{"formula": "In2HgTe2", "sg": "P21/m, no. 11", "xc": "SCAN+rVV10", "computed bandgap [eV]": 0.0}
{"formula": "Cu2SiSe3", "sg": "Cc, no. 9", "xc": "LC-ωPBE", "computed bandgap [eV]": 6.0}
{"formula": "BiN2F5", "sg": "Immm, no. 71", "xc": "DD-PBE0", "computed bandgap [eV]": 7.4}
{"formula": "InBPSb", "sg": "Pmmm, no. 47", "xc": "mBEEF", "computed bandgap [eV]": 0.0}
{"formula": "AuTlI4", "sg": "C2/m", "case": "at 1 GPa", "xc": "DFT-LDA", "computed bandgap [eV]": 0.0}
{"formula": "AuCu3Sn4", "sg": "C2/m, no. 12", "case": "(100) plane strained biaxially by -1.6%", "xc": "DFT-LDA", "computed bandgap [eV]": 0.0}
{"formula": "Tl4CdHgSi2Se8", "sg": "P-42m, no. 111", "case": "with the lattice vectors of Tl4CdHgSi2Te8", "xc": "evGW0@r2SCAN", "computed bandgap [eV]": 2.0}
{"formula": "Cs4Au2PSb", "sg": "Amm2, no. 38", "xc": "TM", "computed bandgap [eV]": 0.9}
{"formula": "Pd2GeSi", "sg": "P21, no. 4", "xc": "vdW-DF3-opt1", "remark": "doubtful: it relaxed to a cell whose proportions differ from the given one's by over 8%", "computed bandgap [eV]": 0.0}
{"formula": "Mg2ZnSe2Te", "sg": "I-4m2, no. 119", "case": "+2.25% [100]/[001] shear strain", "xc": "RS-DDH", "remark": "doubtful: differences from other cells or methods may come from unequal k-meshes, smearings or other settings", "computed bandgap [eV]": 2.7}
{"formula": "TiPdCuIn", "sg": "F-43m, no. 216", "xc": "HSE06 hybrid DFT", "computed bandgap [eV]": 0.0}
{"formula": "Zr3SnSe6Te2", "sg": "P1", "case": "at 1 GPa", "xc": "EV93", "computed bandgap [eV]": 0.0}
{"formula": "Zr2TiS4Se2", "sg": "P3m1, no. 156", "case": "uniaxially strained by +3% along [11-20], zero transverse strain", "xc": "rev-vdW-DF2", "computed bandgap [eV]": 0.0}
{"formula": "Ba2IrCuAl4", "sg": "Amm2, no. 38", "xc": "r2SCAN meta-GGA", "computed bandgap [eV]": 0.0}
{"formula": "Lu3Ta2N5O2", "sg": "I4/mmm", "xc": "HSE06 hybrid DFT", "computed bandgap [eV]": 1.2}
{"formula": "TlGaSSe", "sg": "P3m1, no. 156", "case": "uniaxial [1-100] strain of +0.75%", "xc": "HSE06+D3", "computed bandgap [eV]": 0.9}
{"formula": "InBSb2", "sg": "P3m1", "xc": "HSE12s", "computed bandgap [eV]": 0.0}
{"formula": "La2Sb2Te3", "sg": "R-3m, no. 166", "xc": "HSE06 hybrid DFT", "computed bandgap [eV]": 0.0}
{"formula": "Y3SiC", "sg": "Pm-3m", "xc": "HSE06 hybrid DFT", "computed bandgap [eV]": 0.0}
{"formula": "Tl2SnF6", "sg": "Fm-3m, no. 225", "xc": "DFT (PBEsol)", "computed bandgap [eV]": 4.3}
{"formula": "RhCo3Ni2Ga6", "sg": "I4/mmm, no. 139", "case": "with the lattice vectors of RhCo3Ni2Al6", "xc": "HISS", "computed bandgap [eV]": 0.0}
{"formula": "Cu2CdSiSe4", "sg": "I-42m, no. 121", "case": "with the lattice vectors of Cu2CdGeSe4", "xc": "HSE06 hybrid DFT", "computed bandgap [eV]": 1.4}
{"formula": "NaFeAlH6", "sg": "P312, no. 149", "case": "(0001) plane strained biaxially by -1.5%", "xc": "WC", "computed bandgap [eV]": 1.1}
{"formula": "AgS", "sg": "C2/c", "xc": "MN12-SX", "computed bandgap [eV]": 0.0}
{"formula": "HfTa", "sg": "Pm-3m, no. 221", "xc": "r2SCAN-L", "computed bandgap [eV]": 0.0}
{"formula": "fluorotribromomethane", "sg": "Pnma, no. 62", "xc": "DD-RSH-CAM", "computed bandgap [eV]": 6.6}
{"formula": "FePt6Ni", "sg": "P4/mmm, no. 123", "case": "(001) plane strained biaxially by +1%", "xc": "DFT (PBEsol)", "computed bandgap [eV]": 0.0}
{"formula": "Ga4Al3N3As4", "sg": "Imm2, no. 44", "xc": "revTPSS", "computed bandgap [eV]": 0.0}
{"formula": "LaSeO", "sg": "Cmce", "xc": "r2SCAN meta-GGA", "computed bandgap [eV]": 0.9}
{"formula": "In2Al4As5Bi", "sg": "P3m1, no. 156", "case": "(0001) plane strained biaxially by -1.5%", "xc": "r2SCANh", "computed bandgap [eV]": 0.7}
{"formula": "Mn7Pd9", "sg": "I4/mmm", "xc": "BEEF-vdW", "remark": "not the ground state", "computed bandgap [eV]": 0.0}
{"formula": "YSc2AlN4", "sg": "Pmmm, no. 47", "xc": "GW (G₀W₀@PBE)", "computed bandgap [eV]": 1.0}